Calculated properties

crystal & case & method & remark & result \\
\hline
O vacancy in the vicinity of the a-SiO$_{2}$/a-Al$_{2}$O$_{3}$ interface & at a depth of 1.7 Å in amorphous SiO$_{2}$ from interface 1, 2-fold coordinated by Si & DFT-HSE06 & one site in one model & net spin magnetic moment in charge state +1 1 μB; nearest Si–Si spacing across the vacancy for q = +1 3.86 angstrom; highest Hirshfeld atomic spin density, on Si, q = +1 0.66 μB \\
an O vacancy near the interface of HfO2/SiO2 on Si(001) & 0.2 Å into the Si from interface 4, the lower (001) face of Si against SiO2, at a site bonded to 2 Si & DFT-HSE06 & one site in one model & net spin magnetic moment in charge state -2 0.00 μB; nearest Si–Si spacing across the vacancy for q = -2 5.69 angstrom \\
an O vacancy with added H near the interface of amorphous HfO2 on amorphous SiO2 & 0.3 Å into the amorphous HfO2 from interface 1 & DFT-HSE06 & one site in one model; the passivant doesn't stay bonded at the defect & net spin magnetic moment in charge state +2 1 μB; minimum bond length at the H atom (H–O bond), charge state +2 0.970 angstrom; IAO atomic charge of H for the defect in charge state +2 0.40 e; highest Hirshfeld atomic spin density, on Hf, q = +2 0.21 μB \\
Si dangling bond (backed by three O) near the interface of SiO2 on Si(001) under 1.5% biaxial compression & d$_{int}$ = 3.3 Å (in a-SiO$_{2}$, from interface #2) & DFT-HSE06 & one site in one model & net spin magnetic moment in charge state -1 0.00 μB; minimum bond length at the Si atom (Si–O bond), charge state -1 1.66 angstrom; IAO atomic charge of Si for the defect in charge state -1 1.27 e \\
nitrogen atom replacing sulfur in a free-standing 2H-MoS$_{2}$ monolayer & - & DFT-HSE06 & such sites, shapes and spins missed their lab check & total spin magnetization for charge state -1 0.0 μB; shortest N–Mo interatomic distance at charge -1 2.00 angstrom; Bader charge on N (q = -1) -1.18 e \\
V_O near the a-SiO$_{2}$/a-InGaZnO$_{4}$ interface, model 2 & interface 1, depth 0.5 Å into a-InGaZnO$_{4}$, CN(In) = 1, CN(Si) = 1, CN(Zn) = 1 & DFT-HSE06 & one site in one model & net spin magnetic moment in charge state 0 0.00 μB; shortest interatomic distance across the vacant site, Zn-In, for charge state q = 0 3.29 angstrom \\
V_O near the SiO$_{2}$/4H-SiC(1$\bar{1}$00) interface & at a depth of 5.5 Å in amorphous SiO$_{2}$ from interface 2, 2-fold coordinated by Si & DFT-HSE06 & one site in one model & net spin magnetic moment in charge state 0 0.00 μB; nearest Si–Si spacing across the vacancy for q = 0 2.48 angstrom \\
one Cl atom on free-standing monolayer h-BN with a divacancy & at its landing site & rev-vdW-DF2 on r2SCAN+rVV10 geometries & bonds of the sheet break open & M$_{tot}$ (spin) 1 μB \\